First-principles data

| crystal | space group | system | functional | bond distance r_Si–Ga (bond with the largest elongation, shear strain 17.5%) [Å] | bond distance r_Si–Ga (bond with the largest elongation, shear strain 21%) [Å] | bond distance r_Si–Ga (bond with the largest elongation, shear strain 24.5%) [Å] | bond distance r_Si–Ga (bond with the largest elongation, shear strain 28%) [Å] | bond distance r_Si–Ga (bond with the largest elongation, shear strain 31.5%) [Å] | bond distance r_Si–Ga (bond with the largest elongation, shear strain 35%) [Å] |
|---|---|---|---|---|---|---|---|---|---|
| silicon | Fd-3m | periodically ordered alloy containing 1 Ga_Si per 16 Si lattice sites, F-43m Si15Ga cell, zero net charge, (111)[11-2] shear deformation with all other strains free to relax | r²SCAN | 2.425 | 2.440 | 2.458 | 2.470 | 2.487 | 2.502 |